Computed values

Ti₂Mo₄Si₅ (space group #15), neutral antisite Ti on the Si sublattice (next to 4 Mo, 2 Si and 4 Ti), 44-atom simulation cell; DFT-HSE06; N(E) within ~0.4 eV of EF 0.441 states/eV per atom
Ta₄Nb₄Co (space group #139); TM; N(E) within ~0.4 eV of EF 1.037 states/eV per atom
Nb10Ga6C (space group P-31m); r2SCAN+SOC; N(E) within ~0.4 eV of EF 0.514 states/eV per atom
Ti₄Ni₄GeSi₃ (space group #6), Sc substitutional on Ti (next to 1 Ge, 6 Ni and 4 Si), 25% Sc doping; WC; N(E) within ~0.4 eV of EF 0.643 states/eV per atom
UV2 (space group Fd-3m), neutral V vacancy, 24-atom cell; TPSS (remark: doubtful: the average over energy may be far from the value at the Fermi level itself, and can even change the other way); N(E) within ~0.4 eV of EF 1.841 states/eV per atom
ordered ScTe₀.₂₅Se₀.₇₅ (space group #47), neutral antisite Se on the Te sublattice, 32-atom simulation cell; r2SCAN+rVV10; N(E) within ~0.4 eV of EF 0.629 states/eV per atom
Ba₂Au₄Zn₃Ga (space group #115), neutral vacancy on the Zn sublattice (4-fold site), 30-atom simulation cell; r2SCAN+SOC; N(E) within ~0.4 eV of EF 0.462 states/eV per atom
SnTe₂ (space group #137); rVV10 (remark: doubtful: it relaxed to a cell whose proportions differ from the given one's by over 8%); N(E) within ~0.4 eV of EF 0.376 states/eV per atom; arithmetic mean of the Voigt and Reuss shear moduli 7.36 GPa; aggregate Young's modulus Y (VRH) 20.36 GPa; single-crystal elastic constant C11 46.18 GPa; single-crystal elastic constant C12 21.65 GPa; single-crystal elastic constant C13 24.69 GPa
Zr4ZnN3 (space group P63/mmc), Mg substituting for Zn, 1 in 6; r2SCAN+rVV10; N(E) within ~0.4 eV of EF 0.386 states/eV per atom
Cr₂Te₂BrI, two-dimensional (2D) nanosheet; optPBE-vdW; N(E) within ~0.4 eV of EF 0.230 states/eV per atom; spin polarization near the Fermi level 74.01 %; maximum atom-resolved spin moment 3.037 Bohr magnetons
Zr₃TaMn₈ (space group #8), Re substitutional on Mn (site 3 of 4), 1/24 substitution; DFT-r2SCAN (remark: doubtful); N(E) within ~0.4 eV of EF 0.818 states/eV per atom; spin polarization near the Fermi level 7.60 %; net spin magnetisation per cell 27.69 Bohr magnetons; maximum atom-resolved spin moment 3.205 Bohr magnetons
Sc₁₈Ni₆PtAu₁₁ (space group #157); HSEsol; N(E) within ~0.4 eV of EF 0.530 states/eV per atom
La3Y2ScTe6 (space group C2/m), neutral Te-on-Y antisite, 36-atom cell; DFT-r2SCAN; N(E) within ~0.4 eV of EF 0.580 states/eV per atom
V₃W₃N₄ (space group #99), neutral vacancy on the N sublattice (site 3 of 4), 40-atom simulation cell; v2-sregTM; N(E) within ~0.4 eV of EF 0.507 states/eV per atom
SrCd₆Zn₄ (space group #187); DFT-r2SCAN; N(E) within ~0.4 eV of EF 0.278 states/eV per atom
kagome KV₃Sb₅, neutral vacancy on the Sb sublattice (3-fold site), 27-atom simulation cell; DFT-HSE06; N(E) within ~0.4 eV of EF 0.262 states/eV per atom
CuTi2Sb3 (space group P-4m2), Ge substituting for Sb (5-fold site), 1 in 12; DFT (LDA); N(E) within ~0.4 eV of EF 0.708 states/eV per atom
SnC (space group #166), Sb substitutional on Sn, 1/14 substitution; DFT-PBEsol; N(E) within ~0.4 eV of EF 0.210 states/eV per atom
Zr₂Ir₆B (space group #123); r2SCAN-L; N(E) within ~0.4 eV of EF 0.408 states/eV per atom
MgY₂Sc (space group #99), neutral Mg self-interstitial, 32-atom simulation cell; OFR2; N(E) within ~0.4 eV of EF 1.325 states/eV per atom
HfCoAl (space group #157), Zn substitutional on Co (9-fold site), 1/9 substitution; AM05; N(E) within ~0.4 eV of EF 0.652 states/eV per atom
D019 MoCo₃ (space group #194); DFT (LDA); N(E) within ~0.4 eV of EF 1.016 states/eV per atom; spin polarization near the Fermi level -1.68 %; maximum atom-resolved spin moment 0.193 Bohr magnetons
Nb₁₈AlB₃₅ (space group #160); DFT-PBEsol; N(E) within ~0.4 eV of EF 0.337 states/eV per atom
Ti2IrRhCo2Al2 (space group P-4m2), Nb substituting for Ti, 1 in 8; r2SCAN+rVV10; N(E) within ~0.4 eV of EF 0.319 states/eV per atom; spin polarization near the Fermi level 96.54 %; net spin magnetisation per cell 9 Bohr magnetons; maximum atom-resolved spin moment 1.355 Bohr magnetons
Ti₂Pt₃Cu₃ (space group #155), Zn substitutional on Pt, 1/12 substitution; DFT-HSE06; N(E) within ~0.4 eV of EF 0.227 states/eV per atom
TiIr (space group #63); DFT-HSE06; N(E) within ~0.4 eV of EF 0.441 states/eV per atom
Ag₃GaAl₂ (space group #59), neutral vacancy on the Al sublattice, 24-atom simulation cell; DFT-r2SCAN; N(E) within ~0.4 eV of EF 0.274 states/eV per atom
gamma2-Mn5Al8 (space group R3m), Co substituting for Mn (next to 6 Al and 6 Mn), 1 in 10; DFT-PBEsol; N(E) within ~0.4 eV of EF 0.652 states/eV per atom; spin polarization near the Fermi level -8.57 %; net spin magnetisation per cell 2.311 Bohr magnetons; maximum atom-resolved spin moment 1.088 Bohr magnetons
NbV2Ir5 (space group Amm2); DFT-r2SCAN; N(E) within ~0.4 eV of EF 0.757 states/eV per atom; arithmetic mean of the Voigt and Reuss shear moduli 159.4 GPa; aggregate Young's modulus Y (VRH) 408.6 GPa; energy of mixing ΔE_mix (reference states: V₃Ir₅ and Nb₃Ir₅, both in space group Amm2) 4.222 meV atom⁻¹; Poisson's ratio (Voigt–Reuss–Hill average) 0.282; polycrystalline longitudinal sound velocity 5.587 km/s
HfNb₃Mo₂N₆ (space group #156), O substitutional on N (site 5 of 6), 16.7% O doping; MS2; N(E) within ~0.4 eV of EF 0.412 states/eV per atom
Cu3Au-type CrPt₃, Cu substitutional on Pt, 1/24 substitution; DFT-r2SCAN; N(E) within ~0.4 eV of EF 1.049 states/eV per atom; spin polarization near the Fermi level 50.09 %; net spin magnetisation per cell 23.19 Bohr magnetons; maximum atom-resolved spin moment 3.196 Bohr magnetons
TiRhCuAl (space group #216), Ga substitutional on Al, 1/8 substitution; rev-vdW-DF2; N(E) within ~0.4 eV of EF 0.703 states/eV per atom